Computed values

1. amorphous InGaO_x (In/Ga = 1/2), Ga atom (bonded to 5 O at 1.84 to 2.00 Å), defect-free, quenched sample 5: HSE06 on r2SCAN geometries (remark: such values missed their lab check; a learned potential made the glass) ⁷¹Ga C_Q -16.3 MHz
2. amorphous form of Ga2O3, Ga atom (bonded to 5 O; to 4 O without the defect; 2.63 Å from the defect) at interstitial H (charge -1; as H on metal; nearest metals Ga at 1.7 Å, Ga at 1.8 Å, Ga at 2.6 Å, Ga at 2.9 Å and Ga at 3.2 Å): LAK on r2SCAN geometries (remark: such values missed their lab check; a learned potential made the glass; usually not the lowest form at this charge) ⁷¹Ga C_Q 13.1 MHz
3. amorphous Ga-Zn oxide (Ga:Zn = 5:1), Ga atom (bonded to 4 O; 3.93 Å from the defect) at interstitial H (charge -1; as H on metal; nearest metals Zn at 1.6 Å, Ga at 1.8 Å, Ga at 2.7 Å, Ga at 2.8 Å and Ga at 2.8 Å): r²SCAN (remark: such values missed their lab check; a learned potential made the glass; usually not the lowest form at this charge) ⁷¹Ga C_Q -22.8 MHz, electric field gradient asymmetry parameter 0.80
4. In-Ga-Zn oxide (amorphous, 2:3:1 metal atomic ratio), Ga atom (with a share of the trapped electrons; neighbours O at 1.88, 1.90 and 2.02 Å; nearest metal Ga at 2.44 Å; 1.7 Å from the defect) at an O vacancy (charge 0; the missing O was bonded to 2 Ga and 1 Zn; nearest metals Ga at 1.6 Å, Ga at 1.7 Å, Zn at 2.7 Å, Ga at 3.4 Å and Zn at 3.5 Å): r²SCAN (remark: such values missed their lab check; a learned potential made the glass) ⁷¹Ga C_Q 28.6 MHz, electric field gradient asymmetry parameter 0.43
5. In-Ga-Zn oxide (amorphous, 3:2:1 metal atomic ratio), Ga atom (neighbours O at 1.85, 1.89, 1.97 and 2.18 Å; H at 1.67 Å; nearest metal In at 3.05 Å; 1.67 Å from the defect) at an O vacancy holding one H (charge +1; as H on metal; the missing O was bonded to 1 In, 1 Ga and 1 Zn; nearest metals Ga at 1.7 Å, In at 2.0 Å, Zn at 3.2 Å, Ga at 3.2 Å and In at 3.7 Å): HSE06 on r2SCAN geometries (remark: such values missed their lab check; a learned potential made the glass; includes a lasting rearrangement of the glass) ⁷¹Ga C_Q 13.3 MHz, electric field gradient asymmetry parameter 0.70
6. amorphous InGaO_x (In/Ga = 2/1), Ga atom (bonded to 4 O; to 5 O without the defect; 2.29 Å from the defect) at an O vacancy (charge 0; the missing O was bonded to 3 In and 1 Ga; nearest metals In at 2.0 Å, In at 2.1 Å, In at 2.1 Å, Ga at 2.3 Å and Ga at 4.0 Å): HSE06 on r2SCAN geometries (remark: such values missed their lab check; a learned potential made the glass; it may ionize in a larger cell) ⁷¹Ga C_Q 20.2 MHz
7. amorphous In-Ga oxide (In:Ga = 1:5), Ga atom (bonded to 5 O at 1.86 to 2.13 Å), defect-free, quenched sample 7: HSE06 on r2SCAN geometries (remark: such values missed their lab check; a learned potential made the glass; the sign means little, as η is near 1) ⁷¹Ga C_Q -14.4 MHz
8. amorphous GaZnO_x (Ga/Zn = 2/1), Ga atom (bonded to 4 O at 1.82 to 1.88 Å) (the lower in coupling of 2 such), defect-free, quenched sample 8: r²SCAN (remark: such values missed their lab check; a learned potential made the glass) ⁷¹Ga C_Q -18.7 MHz, electric field gradient asymmetry parameter 0.51
9. In-Ga-Zn oxide (amorphous, 1:2:1 metal atomic ratio), Ga atom (bonded to 5 O; 3.15 Å from the defect) at an O vacancy with one H 2.4 Å away (charge -1; as H on metal; the missing O was bonded to 3 Ga; the metals nearest to the vacant site are Ga at 1.4 Å, Zn at 2.0 Å, Ga at 2.3 Å, Zn at 3.0 Å and Ga at 3.2 Å): r²SCAN (remark: such values missed their lab check; a learned potential made the glass; metals trap two of the electrons, and in HSE06 such forms are almost never as stable as charge +1) ⁷¹Ga C_Q 26.7 MHz, electric field gradient asymmetry parameter 0.20
10. amorphous Ga-Zn oxide (Ga:Zn = 1:1), Ga atom (bonded to 4 O at 1.81 to 1.92 Å), defect-free, quenched sample 5: r²SCAN (remark: such values missed their lab check; a learned potential made the glass) ⁷¹Ga C_Q -23.4 MHz, electric field gradient asymmetry parameter 0.57
11. amorphous In-Ga-Zn oxide (In:Ga:Zn = 1:4:1), Ga atom (bonded to 5 O at 1.87 to 2.03 Å), defect-free, quenched sample 8: r²SCAN (remark: such values missed their lab check; a learned potential made the glass) ⁷¹Ga C_Q -13.3 MHz, electric field gradient asymmetry parameter 0.32
12. amorphous Ga-Zn oxide (Ga:Zn = 1:5), Ga atom (with a share of the trapped electrons; neighbours O at 1.87, 1.88 and 1.94 Å; nearest metal Zn at 2.44 Å; 1.55 Å from the defect) at an O vacancy (charge 0; the missing O was bonded to 1 Ga and 3 Zn; nearest metals Ga at 1.5 Å, Zn at 1.6 Å, Zn at 2.7 Å, Zn at 2.8 Å and Zn at 3.1 Å): r²SCAN (remark: such values missed their lab check; a learned potential made the glass) ⁷¹Ga C_Q -16.8 MHz, electric field gradient asymmetry parameter 0.81
13. amorphous InGaO_x (In/Ga = 1/1), Ga atom (bonded to 4 O; 3.71 Å from the defect) at two interstitial H from a split H2 (charge 0; as one H on metal and a hydroxyl; the metals nearest to either H are In at 1.8 Å, Ga at 2.3 Å, In at 2.7 Å, In at 2.7 Å and In at 2.8 Å): LAK on r2SCAN geometries (remark: such values missed their lab check; a learned potential made the glass) ⁷¹Ga C_Q 18.0 MHz
14. amorphous GaZnO_x (Ga/Zn = 1/2), Ga atom (bonded to 4 O; 3.12 Å from the defect) at an O vacancy holding two H (charge 0; as two H on metals; the missing O was bonded to 1 Ga and 3 Zn; nearest metals Ga at 1.7 Å, Zn at 2.2 Å, Zn at 2.4 Å, Zn at 2.5 Å and Zn at 3.3 Å): LAK on r2SCAN geometries (remark: such values missed their lab check; a learned potential made the glass; includes a lasting rearrangement of the glass) ⁷¹Ga C_Q -11.7 MHz
15. amorphous InGaO_x (In/Ga = 3/1), Ga atom (bonded to 4 O; to 5 O without the defect; 2.39 Å from the defect) at an O vacancy holding two H (charge +2; as one H on metal and a hydroxyl; the missing O was bonded to 2 In and 2 Ga; nearest metals Ga at 1.8 Å, In at 2.4 Å, Ga at 2.4 Å, In at 2.4 Å and Ga at 3.4 Å): LAK on r2SCAN geometries (remark: such values missed their lab check; a learned potential made the glass) ⁷¹Ga C_Q -18.5 MHz
16. amorphous InGaZnO4 generated with a cooling rate of 3 K/ps, Ga atom (bonded to 4 O; 2.44 Å from the defect) at interstitial H (charge -1; as a hydroxyl; nearest metals Ga at 2.4 Å, Ga at 2.4 Å, Zn at 2.6 Å, Ga at 3.2 Å and Ga at 3.3 Å): HSE06 on r2SCAN geometries (remark: such values missed their lab check; a learned potential made the glass; it may ionize in a larger cell; metals trap two of the electrons, and in HSE06 such forms are almost never as stable as charge +1) ⁷¹Ga C_Q 19.7 MHz